DFT results

crystal; symmetry; case; functional; remark; result
gaseous SnBrI; -; name: bromoiodotin; ωB97M-V//ωB97X-D3(BJ); -; "Sn 5p share of the extra electron's orbital in the relaxed anion 85 %; I 5p share of the extra electron's orbital in the relaxed anion 6 %; Br 4p share of the extra electron's orbital in the relaxed anion 6 %; root-mean-square radius of the extra electron's orbital in the relaxed anion 2.1 Å"
c-boron nitride; -; Cr_{B}; r2SCAN; this charge state isn't settled; "distance from the Cr atom to its nearest neighbour, N (charge 0) 1.81 Å; displacement of the Cr atom from the lattice site (charge 0) 0.08 Å; distance from the Cr atom to its nearest neighbour, N (charge -1) 1.83 Å; displacement of the Cr atom from the lattice site (charge -1) 0.00 Å"
free-standing HfO2 slab (parent phase: tetragonal P42/nmc, orientation: (112), cation layers: 8); -; hkl in the 3.6 × 3.6 × 5.2 Å cell setting, O → 2 Cl substitution at a coverage of 1 per 36 Å² on each surface; LDA on r2SCAN+rVV10 geometries; "not checked against measurements; it may have no barrier to the lower form; only metastable"; "surface energy (mean of both faces, relative to the crystal and free HCl and H2O at 0 K) 0.70 J/m2; energy relative to the bulk monoclinic (P21/c) phase and free HCl and H2O at 0 K 313.4 meV per cation; energy change from the bare film (per O replaced by 2 Cl, taking up HCl and giving off H2O, negative if favorable) -2.751 eV; magnitude of the difference between its faces' vacuum levels 0.00 eV"
wurtzite gallium nitride; P6_3mc; N_{Ga}, charge +2, Cs symmetry, local vibrational mode: the 6th highest of 7, mostly of atoms other than the defect's N, in a phonon gap; r2SCAN; -; "share of the mode's kinetic energy (on a nearby N) 0.28; share of the mode's kinetic energy (on an N 1.30 Å from the defect's N) 0.16; share of the mode's kinetic energy (on an N 1.41 Å from the defect's N, the higher in share of 2 such) 0.15; share of the mode's kinetic energy (on an N 1.41 Å from the defect's N, the lower in share of 2 such) 0.15; share of the mode's kinetic energy (on a nearby Ga, the higher in share of 2 such) 0.06; share of the mode's kinetic energy (on a nearby Ga, the lower in share of 2 such) 0.06"
gaseous AlMe3(PH3)⁺; -; doublet, cation of: trimethyl(phosphine)aluminium; ωB97X-D3(BJ); -; "shortest Al-C distance (center to ligand) 1.931 Å; longest Al-C distance (center to ligand) 2.340 Å; Al-P distance 2.491 Å; smallest C-Al-C angle 100 degrees; largest C-Al-C angle 138 degrees; smallest C-Al-P angle 97 degrees"
the Al adatom on Li-terminated L12 Al3Li(100); -; top atoms shifted to the lowest form found in the cut's own cell; r2SCAN; "not checked against measurements; its lowest form is Al on Li's site plus Li adatom; this form of the face wouldn't be stable in equilibrium"; effective formation energy (against the bulk, stoichiometric crystal at 300 °C) 0.23 eV
CuAu-I ordered InGaAs2; P-4m2; As_{In}, In and Ga in alternate (001) planes (the real alloy is mostly random), charge +2, atom: In with 4 As at 2.61 to 2.68 Å, 4.2 Å from the defect; r2SCAN; -; "Bader charge of In (ground state) 0.70 e; change in the Bader charge of In (from the perfect crystal) -0.01 e"
SrTiO3 perovskite (1 Sr_Ti + 1 O vacancy per 8 f.u.); -; most stable of the configurations tested, unstressed, P1 space group; r2SCAN+rVV10; not checked against measurements; "mean bond length of Sr 2.648 Å; shortest bond of Sr 2.258 Å; effective coordination number of Sr 8.9; largest displacement of Sr from its ideal site 0.53 Å; mean bond length of Ti 1.925 Å; shortest bond of Ti 1.730 Å"